Computed values

HCN adsorbed on Ru(10-15)
functional: rev-vdW-DF2
remark: this method missed its lab check on binding energies
harmonic free energy of adsorption at 10 Pa (200 °C): -1.43 eV
harmonic free energy of adsorption at 10 Pa (300 °C): -1.17 eV
harmonic free energy of adsorption at 10 Pa (400 °C): -0.91 eV

Al3Ni (Pnma)
functional: r²SCAN + spin-orbit coupling
remark: not checked against measurements
product ρλ of resistivity and mean free path (constant mean free path, along a): 18.2 ×10⁻¹⁶ Ω m²
product ρλ of resistivity and mean free path (constant mean free path, along b): 12.6 ×10⁻¹⁶ Ω m²
product ρλ of resistivity and mean free path (constant mean free path, along c): 16.1 ×10⁻¹⁶ Ω m²
product ρλ of resistivity and mean free path (constant mean free path, averaged over directions): 15.3 ×10⁻¹⁶ Ω m²

supported Ir_3 cluster on bare α-MoO3(010), unreacted on the surface
functional: GGA-PBEsol
remark: the same calculation in r2SCAN+rVV10 missed its lab check
energy of the heaped or upright form less the flat-lying form: 1.12 eV

amorphous In-Ga-Zn oxide (In:Ga:Zn = 3:1:2), In atom (bonded to 6 O; 3.98 Å from the defect) at an O vacancy (charge +2; the missing O was bonded to 1 In, 1 Ga and 2 Zn; nearest metals Zn at 2.3 Å, In at 2.7 Å, Zn at 2.7 Å, Ga at 2.9 Å and Ga at 3.3 Å)
functional: HSE06 on r²SCAN geometries
remark: such values missed their lab check, which had only other elements; a learned potential made the glass
quadrupole coupling C_Q of ¹¹⁵In: 320 MHz

single Ge-for-Si substitution 0.5 Å deep in the Si/Ti-terminated C54-TiSi2(131) slab, c > b > a cell setting
functional: BEEF-vdW on rescaled rev-vdW-DF2 geometries
remark: the same calculation in rev-vdW-DF2 missed its lab check on pure metals; run without spin, though it may be magnetic
substitution energy (Ge taken from solid Ge, Si returned to solid Si): 0.08 eV
segregation energy (from the like site 4.6 Å deep, negative if this site is favored): -0.30 eV

gas-phase dissociative electron attachment e⁻ + HfMe2 → HfMe + CH3⁻
functional: ωB97M-V//ωB97X-D3(BJ)
remark: not checked against measurements; the spin-orbit correction may lower a closed shell slightly too much
thermochemical threshold energy at 0 K: 2.98 eV

non-crystalline Si3N4 with 4.3 surface NH2 and 4.3 surface NH per square nanometer, reaction [C6H4N3]* + Mo(CO)6 → [C6H4N3]Mo(CO)5* + CO at a full inhibitor layer of benzotriazole (bound by benzotriazole + NH2* → C6H4N3* + NH3; 3.4 per nm²), simulation cell cross-section 1.16 nm²
functional: r²SCAN+rVV10
remark: one patch of a glass that a learned potential made; other bonds change too; the slab has a lower form
reacting Mo-N distance at the transition state: 2.76 Å
reacting Mo-C distance at the transition state: 2.81 Å

gas-phase reaction Zn(NEt2)2 + NH3 → Zn(NH2)(NEt2) + HNEt2
functional: PBE0-D3(BJ)
remark: not checked against measurements
reaction enthalpy at 298 K: 3.8 kJ/mol
reaction entropy at 298 K and 1 bar: 43 J/(mol K)

adsorbed SiCl3N(C(CH3)(NCH(CH3)2))(CH(CH3)2) on NiSi(111) (Ni/Si termination)
functional: optB88-vdW//rev-vdW-DF2
remark: the same calculation in rev-vdW-DF2 missed its lab check on binding energies; a lower, chelated state may have been missed
harmonic free energy of adsorption at 10 Pa (200 °C): 0.32 eV
harmonic free energy of adsorption at 10 Pa (300 °C): 0.65 eV
harmonic free energy of adsorption at 10 Pa (400 °C): 0.97 eV

In-Ga-Zn oxide (amorphous, 1:3:2 metal atomic ratio), Ga atom (neighbours O at 1.78, 1.82, 1.86 and 1.88 Å; nearest metal Ga at 3.07 Å; 2.3 Å from the defect) at interstitial H (charge +1; as a hydroxyl; nearest metals Ga at 2.3 Å, Zn at 2.4 Å, Zn at 2.7 Å, Zn at 2.7 Å and Ga at 3.2 Å)
functional: HSE06 ΔSCF on r²SCAN geometries
remark: not checked against measurements; a learned potential made the glass; without the cell's charged background, about 0.2 eV higher per unit of positive charge
core-level Ga 2p binding-energy shift (relative to its element's mean in the defect-free film): 0.40 eV

amorphous HfO2 with 6.7 OH per nm², reaction [C4H9S]* + HfI4 → I* + [C4H9S]HfI3 at a full inhibitor layer of butanethiol (bound by BuSH + OH* → C4H9S* + H2O; 3.3 per nm²), 1.19 nm² cell
functional: rev-vdW-DF2//r²SCAN+rVV10
remark: not checked against measurements; from a constrained structure, not a true saddle; one patch of a glass that a learned potential made
transition-state energy (relative to the separated reactants): -0.36 eV
activation barrier (from the adsorbed state): 0.59 eV

In2O3 in the amorphous state, O atom (bonded to 3 In; 2.46 Å from the defect) at interstitial H (charge -1; as a hydroxyl; nearest metals In at 2.6 Å, In at 2.7 Å, In at 2.7 Å, In at 3.2 Å and In at 3.2 Å)
functional: r²SCAN
remark: such values missed their lab check; a learned potential made the glass; it may ionize in a larger cell; metals trap two of the electrons, and in HSE06 such forms are almost never as stable as charge +1; includes a lasting rearrangement of the glass
quadrupole coupling C_Q of ¹⁷O: 2.71 MHz
field-gradient asymmetry η: 0.47

amorphous Al2O3 with 7.2 OH per nm², reaction MoCl5 → MoCl4* + Cl* at a full inhibitor layer of ethanol (bound by EtOH + OH* → C2H5O* + H2O; 5.4 per nm²), 1.11 nm² cell, gas at 10 Pa
functional: transition-state theory on optB88-vdW//r²SCAN+rVV10
remark: not checked against measurements; from a constrained structure, not a true saddle; one patch of a glass that a learned potential made; the product can fall back, so it assumes a further step that takes 1 s; the slab has a lower form; the top may be a constrained point on the way into the layer; with estimated vibrations
log10 of the net rate per site in s⁻¹, ignoring competing reactions (250 °C): -16.9
log10 of the net rate per site in s⁻¹, ignoring competing reactions (400 °C): -16.2
log10 of the net rate per site in s⁻¹, ignoring competing reactions (550 °C): -15.7

single Pt atom adsorbed on a free-standing β-arsenene monolayer
functional: HSE
remark: the same atoms are lower as another defect; such sites, shapes and spins missed their lab check
height of the Pt atom above the sheet's outer atomic plane (charge 0): 1.14 Å
Bader charge of the Pt atom (charge 0): -0.41 e
net spin moment (charge -1): 1 μB
distance from the Pt atom to its nearest neighbour, As (charge -1): 2.30 Å
height of the Pt atom above the sheet's outer atomic plane (charge -1): 0.73 Å
Bader charge of the Pt atom (charge -1): -0.49 e

GaAl7N8 (Cm), interstitial C, an ordered alloy, in the growth that favours it most, with chemical potentials relative to the elements of 0 eV for C
functional: r²SCAN with HSE06 band edges
remark: a lower state may be missing; an unsure finite-size correction; not checked against measurements
formation energy with Fermi level at valence band top (charge +4): 0.29 eV
formation energy with Fermi level at valence band top (charge +3): 1.44 eV

transition state of the gas-phase protolysis Ir(MeCp)(cod) + HCl → Ir(cod)Cl + MeCpH, singlet path; MeCpH: 1-methylcyclopentadiene, cod: 1,5-cyclooctadiene
functional: ωB97X-D3(BJ)
H-C distance (forming bond): 1.18 Å
H-C Mayer bond order (forming bond): 0.71

MoS2 (2H polytype, P63/mmc) containing 7.7×10²⁰ V atoms per cm³ on 4.17% of its Mo lattice sites, layered bulk, neutral dopants in a periodic supercell, undoped r2SCAN+rVV10 lattice parameters, without SOC
functional: TASK on r²SCAN+rVV10 geometries
remark: the same calculation in HSE06 missed its lab check
optical effective mass (undoped host with as many holes in rigid bands): 0.821 m_e
unscreened plasma energy (undoped host with as many holes in rigid bands): 1.14 eV

ZnInGaO4 (R3m), P at the Zn position, μi = μi(pure element) for every species
functional: HSE
remark: not checked against measurements
formation energy with Fermi level in mid gap: -4.30 eV
most stable charge with Fermi level in mid gap: 3 e
formation energy with Fermi level at valence band top (charge +3): -8.85 eV

α-MoSi2 (I4/mmm), Sb at the Mo position
functional: GGA-PBEsol
remark: not checked against measurements
change in formation energy at a hydrostatic volume change of -1.5%: 310 meV
change in formation energy at a hydrostatic volume change of +1.5%: -312 meV
change in formation energy at -2% biaxial strain in the (001) plane: 686 meV
change in formation energy at +2% biaxial strain in the (001) plane: -849 meV
change in formation energy at -1% strain under uniaxial stress along [100]: 124 meV
change in formation energy at +1% strain under uniaxial stress along [100]: -158 meV

splitting of Ti(C2H5)Cl3* into TiCl3* and C2H5* on Al-terminated γ-TiAl(110)
functional: optB88-vdW//rev-vdW-DF2
remark: this method puts whole depositions too far uphill
reaction energy (each species adsorbed separately): 0.37 eV

isolated neutral Ne–Os diatomic system, lowest state found, impact parameter b = 0, vs. Ecm
functional: scalar-relativistic MP2
remark: not checked against measurements
distance of closest approach (at 300 eV): 0.725 Å

GaN(0001), with three Cl for every four top Ga atoms
functional: HSE06//r²SCAN+rVV10
remark: the slab has an unscreened polarization field; a thin slab's edges, which may be those of its other face
valence band maximum relative to the vacuum level: -8.45 eV
conduction band minimum relative to the vacuum level: -5.04 eV

gas-phase dissociative electron attachment e⁻ + GeCl3(OtBu) → GeCl3⁻ + OtBu
functional: ωB97M-V//ωB97X-D3(BJ)
remark: not checked against measurements
thermochemical threshold energy at 0 K: -0.20 eV

W(110) (clean surface), reaction Hf(NEtMe)4 → C12H31HfN4* + H* (by C-H scission; Hf(NEtMe)4 = tetrakis(ethylmethylamido)hafnium) at a full inhibitor layer of aniline (bound by aniline → C6H6N* + ½ H2; 2.0 per nm²), simulation cell cross-section 1.48 nm²
functional: r²SCAN+rVV10
remark: an unconfirmed saddle
reacting C-H distance at the transition state: 1.52 Å
reacting H-W distance at the transition state: 1.81 Å
reacting C-W distance at the transition state: 2.53 Å